DFT results

With HSE, we obtain for the point defect Au_{Rh} in La2Rh3Ni (R-3m) (substitution level 1/12) a near-Fermi-level density of states (DOS, window half-width ≈ 0.4 eV) of 0.499 states/eV per atom.
With HLE16, we obtain for the (100) face of Ga3Al2P5 (C2) (17.2 Å slab) an ionization potential (IP) of 5.91 eV.
With r²SCAN, we obtain for the point defect W_{Ti} in Ti2Si3 (P63/mmc) (substitution level 1/16) an a of 3.564 Å, a unit cell dimension c of 14.92 Å, an avg. dopant–NN distance (7 neighbors) of 2.575 Å and a volume change per atom of -0.814 %.
With GGA-PBEsol, we obtain for the point defect Sn_{V} in Mg3V2O8 (Cmce) (substitution level 1/4) a M_tot per cell of 1 Bohr magnetons and a largest atomic spin magnetic moment of 0.305 Bohr magnetons.
Calculations on the point defect Vac_{Sr}[0] in Sr2Ag5Ga3 (P-4m2) (pure-element reservoirs, 30-atom supercell) with r2SCAN+D4 (remark: doubtful: it includes the strain energy of another functional's geometry) yield a defect formation enthalpy ΔHf of 3.31 eV.
With rVV10, we obtain for In2SiS3 (P-1) (remark: without LO-TO splitting) a highest Γ-point phonon frequency of 531 cm^-1.
Calculations on the (100) face of Sr2IrNiO6 (I4/m) (10.9 Å slab) with vdW-DF2 yield a net spin moment of 0.30 μB/atom.
With r2SCAN+rVV10, we obtain for a 2D slab of NpO2F2 (R-3m) (N = 2 layers) a largest atomic spin magnetic moment of 1.108 Bohr magnetons.